Calculated properties

* HfZrO4 (space group Pc), Ga on Hf's site, an ordered alloy: HSE06 (remark: the host may rearrange around Ga_Hf(+1); shallow levels aren't counted) highest stable charge state 1 e
* β-Ga₂O₃, S_{O}–Hf_{Ga} center: HSE06 (remark: Hf_Ga–S_O(+5) may not be converged; the host may rearrange around Hf_Ga–S_O(+5); shallow levels aren't counted) highest stable charge state 5 e
* monoclinic InGaZnO₄ (space group P2/m), V_{Ga}–Al_{Ga} center, ordered alloy phase: HSE06 (remark: the host may rearrange around Al_Ga–v_Ga(0); Al_Ga–v_Ga can rearrange into a lower defect; shallow levels aren't counted) highest stable charge state 0 e
* o-HfO₂ (space group Pca2₁), V_{Hf}–Zr_{Hf} center: HSE06 (remark: Zr_Hf–v_Hf(0) has rearranged away from the named sites; the host may rearrange around Zr_Hf–v_Hf(0); Zr_Hf–v_Hf can rearrange into a lower defect; shallow levels aren't counted) highest stable charge state 0 e
* corundum (Al₂O₃), Si_{Al}–Mg_{Al} center: HSE06 (remark: shallow levels aren't counted) highest stable charge state 1 e
* low quartz (SiO₂), B_{Si}: HSE06 (remark: shallow levels aren't counted) highest stable charge state 1 e, most negative thermodynamically stable charge state -1 e
* 4H-SiC, Cᵢ–Ga_{Si} center: HSE06 (remark: shallow levels aren't counted) highest stable charge state 1 e, most negative thermodynamically stable charge state -1 e
* wurtzite GaN (space group P63mc), Al on Ga's site next to a vacancy of Ga: HSE06 (remark: shallow levels aren't counted) highest stable charge state 1 e, most negative thermodynamically stable charge state -3 e
* diamond cubic Si (space group Fd-3m), C on Si's site next to interstitial Cu: HSE06 (remark: shallow levels aren't counted) highest stable charge state 1 e
* c-In₂O₃, Zn_{In}–Ti_{In} center: HSE06 (remark: the host may rearrange around Ti_In–Zn_In(+2); shallow levels aren't counted) highest stable charge state 2 e
* wurtzite AlN (space group P6₃mc), Zn_{Al}–Ga_{Al} center: HSE06 (remark: shallow levels aren't counted) highest stable charge state 1 e, most negative thermodynamically stable charge state -1 e
* zinc-blende GaSb (space group F4̄3m), Ga_{Sb}–Be_{Ga} center: HSE06 (remark: shallow levels aren't counted) highest stable charge state -1 e, most negative thermodynamically stable charge state -3 e
* 2H-WSe₂, Mo_{W}–Cl_{Se} center: HSE06 (remark: shallow levels aren't counted) highest stable charge state 1 e, most negative thermodynamically stable charge state 0 e
* zinc-blende InP (space group F-43m), P on In's site next to Si on In's site: HSE06 (remark: shallow levels aren't counted) highest stable charge state 3 e, most negative thermodynamically stable charge state 1 e